Computed values

Q: What does PBE0 give for wurtzite aluminum nitride (P6<sub>3</sub>mc)?
A: The median optical transition energy E<sub>med</sub> is 11.34 eV.

Q: What does r2SCAN meta-GGA give for KAsF4 (C2)?
A: The median optical transition energy E<sub>med</sub> is 11.18 eV.

Q: What does HSE06 hybrid DFT give for scandium arsenate (ScAsO<sub>4</sub>) (P2<sub>1</sub>/c)?
A: The median optical transition energy E<sub>med</sub> is 10.50 eV.

Task: estimate the MS0 result for SnSTe (P2<sub>1</sub>/c).
Answer: median optical transition energy E<sub>med</sub> 4.352 eV